Computed values

1. MgRh₂Ni (space group I4̄m2, no. 119), (100)-oriented surface, 7.5 Å thin film: r2SCAN meta-GGA E_vac − E_F 4.40 eV
2. RhAu₄ (space group I4/m, no. 87), (101)-oriented surface, 10.2 Å thin film: DFT (PBEsol) E_vac − E_F 5.39 eV
3. LaAuAgGe2 (space group I-4m2), (100) surface, 6.5 Å film: HISS E_vac − E_F 3.95 eV
4. Ti₃In₂, (10-11) film, t_film ≈ 8 Å, surface ∥ parent {411}_cubic: optB86b-vdW E_vac − E_F 4.27 eV
5. BaInP, (100) film, about 8 Å thick (on the ordered crystal's own axes), with Ca for the outermost Ba: HSE06 hybrid DFT E_vac − E_F 3.97 eV
6. Ti₆Al₂O (space group P3̄m1, no. 164), (0001)-oriented surface, 9.3 Å thin film: DFT (PBEsol) E_vac − E_F 4.50 eV
7. MgNi2Si2, (100) film, about 11 Å thick (on the ordered crystal's own axes), with In for the outermost Mg: HSE06 hybrid DFT E_vac − E_F 4.82 eV
8. Y₂Pt₄InAl, (10-10) film, approx. thickness 8 Å, Ag instead of the outermost Pt: HSE06 hybrid DFT E_vac − E_F 3.49 eV
9. Hf₂AlB₆ (space group P6/mmm, no. 191), (101̄0)-oriented surface, 18.5 Å thin film: DFT-LDA E_vac − E_F 4.57 eV
10. Y₃AsS₂ (space group Immm, no. 71), (100)-oriented surface, 3.9 Å thin film: mBEEF E_vac − E_F 2.77 eV
11. Sr₂SnSb₂ (space group P4/mbm, no. 127), (100)-oriented surface, 8.2 Å thin film: DFT (PBEsol) E_vac − E_F 2.73 eV
12. La₂Rh₂Zn (space group C2/c, no. 15), (001)-oriented surface, 3.8 Å thin film: HSE06 hybrid DFT E_vac − E_F 2.79 eV